- Cu₃Al(100) (Pmmn)/AlSb(111)B (F-43m): r2SCAN+rVV10 d_min (film–substrate) 2.46 Å, interfacial dipole energy -0.22 eV
- AlSb(110) (F-43m)/Ba₂CaWO₆(112) (I4/m): r2SCAN+rVV10 work of separation (WoS) 1.17 J/m2, d_min (film–substrate) 1.75 Å, interfacial dipole energy 1.24 eV
- Nb₃Pt(111) (Pm-3n)/YOF(0001) (R-3m): r2SCAN+rVV10 d_min (film–substrate) 2.19 Å, interfacial dipole energy 0.88 eV
- TiN(001) on SrHfO3(001) (orthorhombic perovskite structure): r2SCAN+rVV10 (remark: this method failed a lab check: a work of adhesion's change between two substrates) interfacial cleavage energy 1.08 J/m2, adhesion energy W_ad (capped at twice the metal's surface energy) 1.08 J/m2, wetting angle θ 113 degrees
- Ta₂Se on diamond(100): r2SCAN with HSE06 band edges (remark: this method failed its lab check) barrier height Φ_Bn 3.95 eV, barrier height Φ_Bp 1.35 eV
- crystalline Pd₃Hf/amorphous ZrO₂ interface, with 2 interfacial O atoms per nm²: r²SCAN (remark: a learned potential made the glass) separated-electrode WF 4.500 eV, unrelaxed work of separation 3.549 J/m2
- ZrGe(110) (Pnma)/BaTiO₃(110) (P4mm): r2SCAN+rVV10 (remark: this method failed a lab check: work of separation) work of separation (WoS) 1.80 J/m2
- MoC(11-20) (P-6m2)/Ag₂ZnSnS₄(103) (I-42m): r2SCAN+rVV10 (remark: this method failed a lab check: work of separation) work of separation (WoS) 2.42 J/m2
- Er3Si5 on AlN(000-1): r²SCAN interface energy 1.26 J/m2
- Zr₂Ni(101) (I4/mcm)/SrMg₂As₂(10-11) (P-3m1): r2SCAN+rVV10 (remark: this method failed a lab check: work of separation) work of separation (WoS) 1.63 J/m2
- GdSi on Si(001): r²SCAN interface energy 0.80 J/m2
- P63/mmc Dy(0001) on R-3c Ga2O3(0001): r2SCAN+rVV10 d_min (film–substrate) 2.30 Å, interfacial dipole energy -0.06 eV